Within DFT (r2SCAN), the nearest metal to an H on metal at interstitial H (charge -1) in In-Ga-Zn oxide (amorphous, 10:1:1 metal atomic ratio) (remark: such values missed their lab check, which had only other elements; a learned potential made the glass; some sites aren't minima in HSE06; some sites include a lasting rearrangement of the glass; most sites probably have a lower form) is found to have a mean absolute ¹¹⁵In NQCC (C_Q) for 24 sites occupied by In of 259 MHz, a ¹¹⁵In nuclear quadrupole coupling constant C_Q (absolute value, minimum over 24 indium sites) of 146 MHz, a max abs(C_Q) for ¹¹⁵In over 24 sites where that atom is In of 384 MHz, a 1σ dispersion in the magnitude of C_Q (e²qQ/h) for ¹¹⁵In over 24 indium sites of 60 MHz, a ¹¹⁵In NQCC magnitude abs(C_Q), averaged over the 10 sites where it is bonded to 4 O and 1 H of 284 MHz and a ¹¹⁵In NQCC magnitude abs(C_Q), averaged over the 14 sites where it is bonded to 5 O and 1 H of 241 MHz. A metal with a share of the trapped electrons at interstitial H (charge -1; with two electrons trapped on metals) in In-Ga-Zn oxide (amorphous, 3:2:1 metal atomic ratio) was studied in HSE06 on r2SCAN geometries (remark: such values missed their lab check, which had only other elements; a learned potential made the glass; most sites may ionize in a larger cell; some sites include a lasting rearrangement of the glass; most sites are probably less stable than at charge +1), where its site-averaged magnitude of C_Q for ¹¹⁵In coordinated to 5 O (11 sites) equals 217 MHz. Within LAK on r2SCAN geometries, a metal with a share of the trapped electrons at interstitial H (charge -1; with two electrons trapped on metals) in amorphous InGaO_x (In/Ga = 2/1) (remark: such values missed their lab check, which had only other elements; a learned potential made the glass; some sites may ionize in a larger cell; some sites aren't minima in HSE06; some sites include a lasting rearrangement of the glass; most sites are probably less stable than at charge +1) is found to have a mean absolute ¹¹⁵In NQCC (C_Q) for 48 sites occupied by In of 280 MHz, a ¹¹⁵In nuclear quadrupole coupling constant C_Q (absolute value, minimum over 48 indium sites) of 70 MHz, a max abs(C_Q) for ¹¹⁵In over 48 sites where that atom is In of 483 MHz, a 1σ dispersion in the magnitude of C_Q (e²qQ/h) for ¹¹⁵In over 48 indium sites of 98 MHz, a site-averaged magnitude of C_Q for ¹¹⁵In coordinated to 3 O (8 sites) of 326 MHz and a site-averaged magnitude of C_Q for ¹¹⁵In coordinated to 4 O (27 sites) of 283 MHz. Within HSE06 on r2SCAN geometries, a metal with a share of the trapped electrons at an O vacancy holding one H (charge -1; with two electrons trapped on metals) in In-Ga-Zn oxide (amorphous, 2:1:2 metal atomic ratio) (remark: such values missed their lab check, which had only other elements; a learned potential made the glass; most sites may ionize in a larger cell; some sites aren't minima in HSE06; some sites include a lasting rearrangement of the glass; most sites are probably less stable than at charge +1) is found to have a mean absolute ¹¹⁵In NQCC (C_Q) for 28 sites occupied by In of 276 MHz, a ¹¹⁵In nuclear quadrupole coupling constant C_Q (absolute value, minimum over 28 indium sites) of 93 MHz, a max abs(C_Q) for ¹¹⁵In over 28 sites where that atom is In of 476 MHz, a 1σ dispersion in the magnitude of C_Q (e²qQ/h) for ¹¹⁵In over 28 indium sites of 91 MHz, a site-averaged magnitude of C_Q for ¹¹⁵In coordinated to 3 O (6 sites) of 334 MHz and a site-averaged magnitude of C_Q for ¹¹⁵In coordinated to 4 O (13 sites) of 264 MHz. The nearest metal to an H on metal at an O vacancy holding two H (charge 0) in amorphous In-Zn oxide (In:Zn = 1:1) was studied in LAK on r2SCAN geometries (remark: such values missed their lab check, which had only other elements; a learned potential made the glass; some sites aren't minima in HSE06; some sites include a lasting rearrangement of the glass), where its mean absolute ¹¹⁵In NQCC (C_Q) for 8 sites occupied by In equals 248 MHz, its ¹¹⁵In nuclear quadrupole coupling constant C_Q (absolute value, minimum over 8 indium sites) equals 101 MHz, its max abs(C_Q) for ¹¹⁵In over 8 sites where that atom is In equals 393 MHz and its 1σ dispersion in the magnitude of C_Q (e²qQ/h) for ¹¹⁵In over 8 indium sites equals 90 MHz. A metal with a share of the trapped electrons at an O vacancy holding one H (charge -1; with two electrons trapped on metals) in amorphous InGaO_x (In/Ga = 1/5) was studied in LAK on r2SCAN geometries (remark: such values missed their lab check, which had only other elements; a learned potential made the glass; some sites may ionize in a larger cell; some sites include a lasting rearrangement of the glass; most sites are probably less stable than at charge +1), where its mean absolute ¹¹⁵In NQCC (C_Q) for 13 sites occupied by In equals 322 MHz, its ¹¹⁵In nuclear quadrupole coupling constant C_Q (absolute value, minimum over 13 indium sites) equals 128 MHz, its max abs(C_Q) for ¹¹⁵In over 13 sites where that atom is In equals 469 MHz and its 1σ dispersion in the magnitude of C_Q (e²qQ/h) for ¹¹⁵In over 13 indium sites equals 82 MHz.